Calculated properties

Nb2O5 (Pmmn), (010) surface, 12.9 Å film; r2SCAN; calculated direct band gap 2.687 eV; vs expt.: bulk Nb2O5 (orthorhombic, Pbam): band gap = 3.5 eV
ordered Mg0.5Zn0.5O (010) surface (C2/m), 4.5 Å film; r²SCAN+D3(BJ); surface energy per unit area 2.47 J m-2
zinc-blende Si0.5Ge0.5; HSE06; calculated direct band gap 2.182 eV
tungsten(IV) telluride, substitutional Bi on the W site (Bi(W)) in a sheet, under -0.75% of biaxial strain in its plane, 8.33% Bi; PBE; separation of the outermost nuclei along the surface normal 3.808 Å; average distance from the dopant site to its 6 nearest neighbors 3.004 Å; per-atom area change ΔA/A_0 0.000 %
ScAl2Ru3 (P-3m1); PBEsol; near-Fermi-level density of states (DOS, window half-width ≈ 0.4 eV) 0.859 states/eV per atom
TiSiC2 (P3m1); HSE06; calculated maximum gap around the Fermi energy 1.678 eV; calculated HOMO-LUMO gap 1.678 eV
HfCoNiSi2 (I-4m2), (100) surface, 5.5 Å film; PBE (remark: doubtful: it includes the strain energy of another functional's geometry); surface energy per unit area 2.32 J m-2
ordered Bi2S1.5Te1.5 (C2/m), 2D sheet, 2 layers; PET-MAD-S 1.6+D3(BJ) (machine-learned potential); cleavage energy E_cl 0.32 J m-2